Simulation summary

[DFT (PBEsol)] C at the coincidence interface of Rh(111) with Si-terminated 3C-SiC(111), one solute atom per 0.75 nm², matched at 4:3 surface cells, rotated by 30°, SiC strained by 0.7% and 0.7% (remark: the same calculation in r2SCAN missed its lab check; an idealized interface, with no sites tried inside the SiC; the conductor would break within itself first): solute-induced change in the work of separation per solute atom in the Rice-Wang model, solute on the Rh side after fracture (negative = embrittling) = -0.30 eV
[DFT (r2SCAN)] Ru at the Cu(111)/TiN(111) coincidence interface with Ti-terminated TiN, areal solute density 1/0.66 nm⁻², commensurate 4:3 surface cells, θ = 30°, ε(TiN) = -2.4%, -2.4% (remark: this method missed its lab check; an idealized interface, with no sites tried inside the TiN; the conductor would break within itself first): solute-induced change in the work of separation per solute atom in the Rice-Wang model, solute on the Cu side after fracture (negative = embrittling) = 1.15 eV, ΔW_sep (solute on the Cu fracture surface) = 0.28 J/m²
[DFT (r2SCAN)] tantalum segregated at the Ru(0001)∥O-terminated α-quartz SiO2(0001) coincidence interface, areal solute density 1/0.82 nm⁻², commensurate 13:4 surface cells, θ = 13.9°, ε(SiO2) = -0.9%, -0.9% (remark: this method missed its lab check; an idealized interface, with no sites tried inside the SiO2; a lower, rearranged form isn't counted; the fracture surfaces are metastable; the bare oxygen-rich face may have a lower form): solute-induced change in the work of separation per solute atom in the Rice-Wang model, solute on the Ru side after fracture (negative = embrittling) = 1.77 eV, ΔW_sep (solute on the Ru fracture surface) = 0.34 J/m²
[DFT (r2SCAN)] Ti at the [1-100](11-21) STGB in hcp Ru (tilt axis [1-100], boundary plane (11-21)), one solute per 0.84 nm² of boundary area (remark: only its sign was checked against measurements; the host has moments that may be an artifact): change in ideal work of separation per segregant atom, Rice-Wang thermodynamic model, segregant at its most favourable site on either fracture surface (negative if embrittling) = -0.42 eV, change in ideal work of separation per area, solute in its most stable free-surface site on either side = -0.08 J/m²